Calculated properties

Within transition-state theory on CCSD(T)//PBE0-D3(BJ), the gas-phase reaction Ga(nBu)Cl2 → GaHCl2 + C4H8 (C4H8: 1-butene) (remark: not checked against measurements) is found to have a log10 of the HPL rate constant k∞ in s⁻¹ at 200 °C of -6.8, a log10 of the HPL rate constant k∞ in s⁻¹ at 300 °C of -3.3 and a log10 of the HPL rate constant k∞ in s⁻¹ at 400 °C of -0.8.
Within transition-state theory on ωB97M-V//PBE0-D3(BJ), the gas-phase reaction GaCl2(NiPr2) → GaHCl2 + iPrN=CMe2 (remark: not checked against measurements) is found to have a log10 of the HPL rate constant k∞ in s⁻¹ at 200 °C of -3.3, a log10 of the HPL rate constant k∞ in s⁻¹ at 300 °C of -0.4 and a log10 of the HPL rate constant k∞ in s⁻¹ at 400 °C of 1.7.
the gas-phase reaction Hf(nBu)Cl3 → HfHCl3 + C4H8 (C4H8: 1-butene) was studied in transition-state theory on ωB97M(2)//PBE0-D3(BJ) (remark: not checked against measurements; the saddle lies below the separated products), where its log10 of the HPL rate constant k∞ in s⁻¹ at 200 °C equals -0.3, its log10 of the HPL rate constant k∞ in s⁻¹ at 300 °C equals 2.0 and its log10 of the HPL rate constant k∞ in s⁻¹ at 400 °C equals 3.7.
the gas-phase reaction TiH(NEtMe)3 → Ti(NEtMe)2 + HNEtMe was studied in transition-state theory on ωB97M(2)//PBE0-D3(BJ) (remark: not checked against measurements; the saddle lies below the separated products; the program warned about an electronic state; the products need a change of spin), where its log10 of the HPL rate constant k∞ in s⁻¹ at 200 °C equals -9.4, its log10 of the HPL rate constant k∞ in s⁻¹ at 300 °C equals -5.4 and its log10 of the HPL rate constant k∞ in s⁻¹ at 400 °C equals -2.6.
Within transition-state theory on PBE0-D3(BJ)//ωB97M-V, the gas-phase reaction GeH3(iPr) → GeH4 + propene (remark: not checked against measurements) is found to have a log10 of the HPL rate constant k∞ in s⁻¹ at 200 °C of -28.8, a log10 of the HPL rate constant k∞ in s⁻¹ at 300 °C of -21.3 and a log10 of the HPL rate constant k∞ in s⁻¹ at 400 °C of -16.1.
the gas-phase reaction SiH3(SMe) → SiH2 + MeSH was studied in transition-state theory on ωB97M(2)//PBE0-D3(BJ) (remark: not checked against measurements; the saddle lies below the separated products), where its log10 of the HPL rate constant k∞ in s⁻¹ at 200 °C equals -15.2, its log10 of the HPL rate constant k∞ in s⁻¹ at 300 °C equals -10.1 and its log10 of the HPL rate constant k∞ in s⁻¹ at 400 °C equals -6.6.
the gas-phase reaction Bi(NHMe)3 → BiH(NHMe)2 + HN=CH2 was studied in transition-state theory on ωB97M-V//PBE0-D3(BJ) (remark: not checked against measurements), where its log10 of the HPL rate constant k∞ in s⁻¹ at 200 °C equals -7.6, its log10 of the HPL rate constant k∞ in s⁻¹ at 300 °C equals -4.0 and its log10 of the HPL rate constant k∞ in s⁻¹ at 400 °C equals -1.4.
Within transition-state theory on CCSD(T)//PBE0-D3(BJ), the gas-phase reaction As(NHtBu)3 → As(NH2)(NHtBu)2 + Me2C=CH2 (remark: not checked against measurements) is found to have a log10 of the HPL rate constant k∞ in s⁻¹ at 200 °C of -17.8, a log10 of the HPL rate constant k∞ in s⁻¹ at 300 °C of -12.3 and a log10 of the HPL rate constant k∞ in s⁻¹ at 400 °C of -8.4.
the gas-phase reaction GeH3(tBu) → GeH2 + isobutane was studied in transition-state theory on ωB97M-V//PBE0-D3(BJ) (remark: not checked against measurements), where its log10 of the HPL rate constant k∞ in s⁻¹ at 200 °C equals -13.9, its log10 of the HPL rate constant k∞ in s⁻¹ at 300 °C equals -9.0 and its log10 of the HPL rate constant k∞ in s⁻¹ at 400 °C equals -5.6.
the gas-phase reaction Sn(nPr)4 → SnH(nPr)3 + propene was studied in transition-state theory on r2SCAN-D4//PBE0-D3(BJ) (remark: not checked against measurements), where its log10 of the HPL rate constant k∞ in s⁻¹ at 200 °C equals -17.2, its log10 of the HPL rate constant k∞ in s⁻¹ at 300 °C equals -11.7 and its log10 of the HPL rate constant k∞ in s⁻¹ at 400 °C equals -7.8.
the gas-phase reaction B(iPr)Cl2 → BHCl2 + propene was studied in transition-state theory on ωB97M-V//PBE0-D3(BJ) (remark: not checked against measurements), where its log10 of the HPL rate constant k∞ in s⁻¹ at 200 °C equals -6.5, its log10 of the HPL rate constant k∞ in s⁻¹ at 300 °C equals -3.1 and its log10 of the HPL rate constant k∞ in s⁻¹ at 400 °C equals -0.8.
the gas-phase reaction Ta(NtBu)(OtBu)3 → Ta(NtBu)(OH)(OtBu)2 + Me2C=CH2 was studied in transition-state theory on ωB97M-V//PBE0-D3(BJ) (remark: not checked against measurements), where its log10 of the HPL rate constant k∞ in s⁻¹ at 200 °C equals -12.1, its log10 of the HPL rate constant k∞ in s⁻¹ at 300 °C equals -7.5 and its log10 of the HPL rate constant k∞ in s⁻¹ at 400 °C equals -4.2.
Within transition-state theory on ωB97M-V//PBE0-D3(BJ), the gas-phase reaction Hf(NMe2)3(NEtMe) → Hf(NHMe)(NMe2)3 + C2H4 (remark: not checked against measurements) is found to have a log10 of the HPL rate constant k∞ in s⁻¹ at 200 °C of -17.7, a log10 of the HPL rate constant k∞ in s⁻¹ at 300 °C of -12.3 and a log10 of the HPL rate constant k∞ in s⁻¹ at 400 °C of -8.5.
Within transition-state theory on ωB97M-V//PBE0-D3(BJ), the gas-phase reaction GaH2(NEtMe) → GaH2(NHMe) + C2H4 (remark: not checked against measurements) is found to have a log10 of the HPL rate constant k∞ in s⁻¹ at 200 °C of -20.3, a log10 of the HPL rate constant k∞ in s⁻¹ at 300 °C of -14.4 and a log10 of the HPL rate constant k∞ in s⁻¹ at 400 °C of -10.3.
the gas-phase reaction BiH2(OEt) → BiH + EtOH was studied in transition-state theory on PBE0-D3(BJ) (remark: not checked against measurements; the products need a change of spin), where its log10 of the HPL rate constant k∞ in s⁻¹ at 200 °C equals -2.6, its log10 of the HPL rate constant k∞ in s⁻¹ at 300 °C equals 0.2 and its log10 of the HPL rate constant k∞ in s⁻¹ at 400 °C equals 2.2.
the gas-phase reaction ZrCl3(NiPr2) → ZrCl3(NHiPr) + propene was studied in transition-state theory on r2SCAN-D4//PBE0-D3(BJ) (remark: not checked against measurements), where its log10 of the HPL rate constant k∞ in s⁻¹ at 200 °C equals -13.5, its log10 of the HPL rate constant k∞ in s⁻¹ at 300 °C equals -8.7 and its log10 of the HPL rate constant k∞ in s⁻¹ at 400 °C equals -5.2.